Simulation summary

We ran HSE06 ΔSCF on r²SCAN+rVV10 geometries on a surface Mg atom (bonded to 5 O, and to Al of the adsorbate; 0.1 Å below the adsorbate-free surface's top heavy atom; one of 2 alike) beside the adsorbed product of the step AlMe3 → AlMe2* + Me* on pristine MgO(100) (coverage 0.71 per nm²) (remark: its lab check passed, but had no case like this; its calibration, in a metal, may not carry over; the product may have lower forms) and found that its core-level Mg 2p3/2 binding energy (from the vacuum level of the adsorbate-free surface, calibrated to one measured line) is 53.62 eV.